Calculated properties

Crystal, Space group, Case, Functional, Remark, Result
amorphous In-Zn mixed oxide with a molar In-to-Zn ratio of 1:5, -, "Zn atom (bonded to 4 O; 2.36 Å from the defect) at interstitial H (charge +1; as a hydroxyl; nearest metals Zn at 2.2 Å, Zn at 2.4 Å, Zn at 2.5 Å, Zn at 2.6 Å and Zn at 3.0 Å)", LAK on r2SCAN geometries, such values missed their lab check; a learned potential made the glass; includes a lasting rearrangement of the glass, ⁶⁷Zn quadrupolar coupling constant C_Q 21.5 MHz
reaction Ni(EtCp)* + H* → Ni* + EtCpH* on Ni/Si-terminated NiSi(010) (axes b < a < c), -, EtCpH: 1-ethylcyclopentadiene, harmonic transition-state theory on RPBE//rev-vdW-DF2, "the surface itself rearranges; only an estimate, as no saddle converged", "log10 of the site-normalized forward rate constant in s⁻¹ at unit coverages, 200 °C -5.5; log10 of the site-normalized forward rate constant in s⁻¹ at unit coverages, 300 °C -2.0; log10 of the site-normalized forward rate constant in s⁻¹ at unit coverages, 400 °C 0.4; log10 k_b (s⁻¹ per site, unit coverages) at 300 °C -2.8"
beta-gallium(III) oxide, No. 12, "complex of aluminum incorporated on the gallium sublattice and a lithium interstitial defect, net charge +1, at the Ga lattice position having 6 O atoms 1.94 to 2.07 Å away", r²SCAN, "such values missed their lab check, which had only other elements", Ga 2p binding energy shift relative to defect-free bulk in the initial-state approximation (single atom 2.5 Å from the defect centre) 0.61 eV; Ga 2p binding energy shift relative to defect-free bulk in the initial-state approximation (single atom 2.6 Å from the defect centre) 0.49 eV; Ga 2p binding energy shift relative to defect-free bulk in the initial-state approximation (single atom 3.4 Å from the defect centre) 0.49 eV; Ga 2p binding energy shift relative to defect-free bulk in the initial-state approximation (single atom 3.7 Å from the defect centre) 0.65 eV
interstitial O in the SiO2/Si(111) interface region, -, "2.9 Å into the amorphous SiO2 from interface 1, bonded to 1 O + 1 Si at charge 0, bonded to 2 Si at charge -2, Fermi level at the VBM of Si, against O2 molecules", HSE, one site in one model; not checked against measurements, ΔH_f (q = 0) 1.56 eV; ΔH_f (q = -1) 2.16 eV